Q: What does r²SCAN+rVV10 give for K2U2VSe6 (C2/m)?
A: The occupied V 3d band center relative to the valence band maximum is -1.41 eV, the selenium 4p occupation number per atom is 4.6 and the occupied Se 4p band center relative to the valence band maximum is -2.95 eV.